First-principles data

PBEsol+D3 predicts that In8Al2As8BiSb (Pm) (remark: doubtful: it includes the strain energy of another functional's geometry) has a mixing energy relative to In4AlAs4Sb and In4AlAs4Bi in the R3m structure of 0.342 meV atom⁻¹.